LDA run on hexagonal MnB2 [P6/mmm], neutral manganese vacancy (V(Mn)), supercell of 24 atoms, under manganese-rich conditions (remark: doubtful: it includes the strain energy of another functional's geometry) finished: formation enthalpy = 1.66 eV
SevenNet-0 (machine-learned potential) run on monoclinic BiTeO4 [Cc], neutral tellurium on the bismuth site (Te(Bi)) (8-fold site), pure-element reservoirs, 24-atom supercell finished: formation enthalpy = 1.52 eV
PET-MAD-S 1.6 (machine-learned potential) run on orthorhombic In2NAs [Pmc2_1], neutral indium vacancy (V(In)) (site 1 of 2), pure-element reservoirs, 32-atom supercell finished: formation enthalpy = 3.82 eV
PET-OMat-S (machine-learned potential) run on tetragonal Ni2CeSi2 [I4/mmm], neutral silicon vacancy (V(Si)), pure-element reservoirs, 25-atom supercell finished: formation enthalpy = 2.83 eV